Relaxed structures from a DFT study of Ir on Zr's site in ZrO2 (P21/c)

They can include metastable forms, forms that only their symmetry keeps from distorting, and reference structures, such as a clean host or a free molecule. Many lattices were held, and may come from another functional. Learned potentials proposed many of the starting structures, and made any amorphous part.

A supercell with the defect (1 Ir, 96 O and 47 Zr atoms, charge -3), relaxed in r2SCAN:
144
Lattice="-4.2917 -10.4497 -5.2508 4.2917 -10.4497 5.2508 -11.1685 5.2249 5.2802" pbc="T T T"
Zr -3.404 -10.19 -3.741
O -4.979 -9.113 -2.686
O -4.492 -11.769 -2.498
O -4.479 -6.577 -2.502
O -2.613 -14.733 -1.844
O -7.77 -9.538 -1.812
O -2.599 -9.512 -1.846
O -2.604 -4.305 -1.825
Zr -6.058 -10.671 -1.492
Zr -6.058 -5.449 -1.53
Zr -3.829 -13.267 -1.115
Zr -8.973 -8.06 -1.089
Zr -3.822 -8.058 -1.089
O -2.126 -12.124 -0.776
O -12.393 -6.939 -0.772
O -7.259 -6.932 -0.776
O -2.116 -6.931 -0.773
O -2.117 -17.326 -0.748
O -7.273 -12.136 -0.739
O -5.388 -14.377 -0.119
O -0.242 -14.366 -0.119
O -10.535 -9.183 -0.098
O -5.398 -9.169 -0.084
O -0.226 -9.171 -0.113
O -10.522 -3.962 -0.105
O -0.233 -4.025 -0.083
O -5.395 -3.949 -0.119
O -0.146 -19.502 0.027
O -4.919 -11.71 0.138
O -4.917 -6.493 0.12
O -10.059 -6.505 0.152
O -3.043 -13.958 0.787
O -8.194 -8.74 0.81
O -3.056 -8.746 0.8
O -13.246 -3.592 0.79
O -3.023 -3.576 0.774
O -8.196 -3.528 0.8
Zr -1.361 -2.344 1.042
Zr -1.302 -18.091 1.09
Zr -6.492 -12.838 1.125
Zr -1.331 -12.82 1.108
Zr -11.662 -7.606 1.126
Zr -6.489 -7.62 1.117
Zr -1.33 -7.628 1.114
Zr -11.641 -2.397 1.123
Zr -6.497 -2.4 1.127
Zr -4.234 -15.448 1.528
Zr 0.913 -15.444 1.523
Zr -4.258 -10.226 1.548
Zr -9.404 -5.009 1.54
Zr -4.242 -5.012 1.523
Zr 0.894 -4.999 1.525
Zr -4.225 0.212 1.523
Zr -9.415 -10.22 1.56
Zr 0.964 -10.191 1.61
O -2.534 -16.561 1.853
O -2.57 -11.362 1.852
O -7.701 -11.347 1.867
O -12.853 -6.141 1.878
O -7.696 -6.141 1.856
O -2.545 -6.146 1.852
O -7.686 -0.917 1.851
O -2.582 -0.954 1.96
O -5.794 -14.322 2.517
O -0.669 -14.339 2.495
O -10.97 -9.074 2.537
O -5.829 -9.099 2.528
O -0.759 -9.117 2.497
O -10.963 -3.896 2.533
O -5.808 -3.891 2.503
O -0.681 -3.87 2.514
O -5.809 1.337 2.512
O -5.344 -6.57 2.737
O -0.196 -6.559 2.748
O -5.319 -17.02 2.772
O -5.361 -11.78 2.769
O -0.234 -11.792 2.759
O -10.501 -11.709 2.804
O -10.495 -6.546 2.781
O -10.492 -1.37 2.77
O -5.352 -1.344 2.777
O 1.623 -9.406 3.326
O -3.466 -14.765 3.433
O -8.572 -14.748 3.426
O -3.5 -9.558 3.442
O -8.614 -9.508 3.43
O -8.608 -4.31 3.411
O -3.472 -4.318 3.418
O -8.614 0.89 3.415
Zr -6.924 -15.899 3.74
Zr -1.775 -10.661 3.747
Zr -6.913 -5.453 3.749
Zr -1.757 -5.435 3.737
Zr -12.071 -10.651 3.776
Zr -6.938 -10.672 3.762
Zr -12.065 -5.438 3.768
Zr -12.058 -0.234 3.762
Zr -6.922 -0.217 3.751
Zr 0.501 -8.072 4.143
Zr -9.869 -13.327 4.169
Zr -4.681 -13.282 4.159
Zr 0.463 -13.276 4.165
Zr -9.825 -8.032 4.195
Zr -4.686 -8.043 4.167
Zr -9.82 -2.847 4.174
Zr -4.67 -2.83 4.161
Zr -9.862 2.39 4.163
O -2.991 -12.16 4.47
O -8.137 -12.139 4.498
O -8.14 -6.896 4.522
O -2.96 -6.942 4.454
O -8.118 -1.699 4.473
O 1.83 -11.888 4.72
O -6.234 -9.187 5.15
O -1.089 -9.176 5.138
O -6.235 -3.946 5.11
O -5.772 -6.486 5.328
O -10.922 -11.666 5.401
O -5.773 -11.732 5.39
O -0.702 -11.719 5.41
O -10.937 -6.494 5.408
O -0.646 -6.456 5.391
O -10.917 -1.303 5.405
O -5.772 -1.27 5.409
O -10.866 3.894 5.455
O -9.03 -8.794 6.048
O -9.003 -3.554 6.016
O -3.868 -3.513 6.028
O -3.896 -8.729 6.057
O 1.247 -8.732 6.072
O -9.033 1.673 6.056
Zr -7.314 -7.639 6.436
Zr -2.185 -7.603 6.367
Zr -7.339 -2.38 6.398
Zr -5.092 -10.235 6.786
Zr -5.119 -4.974 6.787
O -8.571 -11.391 7.137
O -3.323 -6.075 7.064
O -8.567 -0.914 7.137
O -8.599 -6.238 7.151
O -6.516 -3.734 7.697
O -6.664 -9.22 7.765
O -5.898 -6.615 7.852
Ir -7.664 -6.465 8.931
